Calculated properties

We ran SevenNet-0 (machine-learned potential) on the (100) face of tetragonal Sc4Ru3Co in I4/mmm, tetragonal (11.1 Å thick film) and found that its E_surf is 1.7 J/m². When monoclinic TaMo3Ge7Si in Pm, monoclinic is calculated with r2SCAN+SOC, the DOS near E_F (about ±0.4 eV) is 0.223 states/eV per atom. We ran HSE06 hybrid DFT on a neutral O interstitial in HfPtCuIn in F-43m (32-atom cell) and found that its DOS near E_F (about ±0.4 eV) is 0.223 states/eV per atom. When a neutral V vacancy (next to 2 S and 4 Se) in MoVS3Se in Pmm2 (24-atom cell) is calculated with DFT-LDA, the DOS near E_F (about ±0.4 eV) is 0.561 states/eV per atom. When P substituting for As in lautite (CuAsS) (1 in every 16 substituted) is calculated with HSE06 hybrid DFT, the DOS near E_F (about ±0.4 eV) is 0.016 states/eV per atom. We ran DFT (PBEsol) on a neutral vacant Ag site in monoclinic CsAgSiAs2 in C2/m, monoclinic (relative to the pure elements, supercell of 30 atoms) and found that its E_form is 0.7 eV. When the (10-11) face of hexagonal ZrCr6Ge6 in P6/mmm, hexagonal (7.6 Å thick film) is calculated with r2SCAN+rVV10 (remark: doubtful), the total magnetic moment per atom is 0.6 μB/atom. We ran r2SCAN+SOC on cubic Ir3Rh in Pm-3m, cubic and found that its DOS near E_F (about ±0.2 eV) is 0.974 states/eV per atom. When the (11-20) surface of BaCaAs2 in P-6m2 (7.1 Å film) is calculated with r2SCAN meta-GGA (remark: doubtful: the cells may differ in a second way, such as a distortion that only some of them made, so their differences needn't come from the stated change), the electron work function is 2.7 eV. When the (101) face of tetragonal V5S4 in I4/m, tetragonal (8.8 Å thick film) is calculated with r2SCAN meta-GGA, the electron work function is 3.8 eV. When the (11-20) face of trigonal LaYCu2Si2 in P-3m1, trigonal (6.2 Å thick film) is calculated with AM05, the calculated bandgap energy is 0.0 eV. We ran HISS on a neutral W-on-Nb antisite defect in cubic TiNbWAl in F-43m, cubic (32-atom host supercell) and found that its DOS near E_F (about ±0.4 eV) is 0.467 states/eV per atom. When a nanosheet of rhombohedral BiAsSe3 in R3m, rhombohedral (1 monolayer) is calculated with HISS, the calculated bandgap energy is 1.5 eV. We ran HSE06 hybrid DFT on Cr substituting for Zn in Cu2ZnSnS4 in I-4 (1 in 4) and found that its calculated widest DOS gap near the Fermi level E_F is 0.254 eV, its calculated E_LUMO − E_HOMO is 0.000 eV, its net magnetic moment of the simulation cell (spin only) is 3.999 μB and its largest local magnetic moment (spin contribution) is 3.731 μB. We ran DFT (PBEsol) on a neutral Xe interstitial in hexagonal Hf3Cu2Zn3 in P-62m, hexagonal (relative to the pure elements, supercell of 24 atoms) and found that its E_form is 5.3 eV. When orthorhombic Fe4InAl3 in Pmmm, orthorhombic is calculated with PBEsol+DMFT, the maximum long-time d-shell magnetic moment in the paramagnetic phase is 0.744 μB, the largest instantaneous d-shell magnetic moment is 1.803 μB and the quasiparticle mass enhancement is 1.891. When CdGaNO in Pca21 is calculated with SevenNet-l3i5 (machine-learned potential), the mean atomic volume is 14 Å^3/atom. When Cd substituting for Ga in tetragonal BaZn3Ga4 in P4/mmm, tetragonal (1 in every 16 substituted) is calculated with DFT-LDA (remark: doubtful: it includes the strain energy of another functional's geometry), the substitution energy is 0.4 eV. When RuRh2Co2Al5 in Cm is calculated with PET-OMat-S (machine-learned potential), the E_form is -0.8 eV atom⁻¹. When Mg3Se2S in Cm is calculated with DFT (PBEsol), the mean atomic volume is 25 Å^3/atom. We ran r2SCAN meta-GGA on a neutral B-on-Co antisite defect (4-fold site) in orthorhombic Co5B2Si in Fmmm, orthorhombic (32-atom host supercell) and found that its DOS near E_F (about ±0.4 eV) is 0.495 states/eV per atom, its spin polarization near E_F is -32.27 %, its net magnetic moment of the simulation cell (spin only) is 18.82 μB and its largest local magnetic moment (spin contribution) is 1.371 μB. When monoclinic Cd6S2Se3Te in Pm, monoclinic is calculated with r2SCAN meta-GGA, the length of lattice vector a is 7.489 Å, the unit cell dimension b is 4.335 Å and the c lattice constant is 10.60 Å. We ran HSE06 hybrid DFT on the (010) face of orthorhombic TaRu in Cmmm, orthorhombic (10.1 Å thick film) and found that its DOS near E_F (about ±0.2 eV) is 0.492 states/eV per atom. When InGaBSb3 in Imm2 is calculated with PET-MAD-S 1.6 (machine-learned potential), the wavenumber of the lowest-lying optical phonon at the Brillouin zone centre (negative if imaginary) is 47.02 cm⁻¹. We ran N12-SX on the (100) surface of MgHg4Se5 in I-4m2 (8.7 Å film) and found that its ionization potential is 5.7 eV. When rhombohedral TaNb2Co9 in R-3m, rhombohedral is calculated with r2SCAN meta-GGA, the wavenumber of the lowest-lying optical phonon at the Brillouin zone centre (negative if imaginary) is 114.2 cm⁻¹. We ran PET-OMat-S (machine-learned potential) on Li substituting for Ni in rhombohedral Sc4Ni2ZnGa in R-3m, rhombohedral (1 in every 8 substituted) and found that its substitution energy is 0.8 eV. We ran r2SCAN meta-GGA on the (110) face of tetragonal WPt2Cu in P4/mmm, tetragonal (7.8 Å thick film) and found that its DOS near E_F (about ±0.2 eV) is 0.631 states/eV per atom. When the (10-10) face of hexagonal Ca3PdGa3Ge2 in P-62m, hexagonal (17.9 Å thick film) is calculated with r2SCAN meta-GGA, the mean nearest-neighbour distance is 2.766 Å, the slab thickness d between the centres of the outermost atoms is 17.05 Å and the minimum nearest-neighbour distance is 2.638 Å. We ran SCAN+rVV10 on the (010) surface of La3NTeSe in P21/m (8.4 Å film) (remark: doubtful: it includes the strain energy of another functional's geometry) and found that its E_surf is 0.9 J/m². When a (010)-cut slab of WIrRh (≈9-Å-thick layer with the outermost Ir substituted by Co, indices in the ordered crystal's lattice basis) is calculated with DFT (PBEsol), the calculated bandgap energy is 0.0 eV. We ran r2SCAN+D3(BJ) on a neutral H interstitial in trigonal K2NbCl6 in P-3m1, trigonal (relative to the pure elements, supercell of 27 atoms) and found that its E_form is 0.4 eV.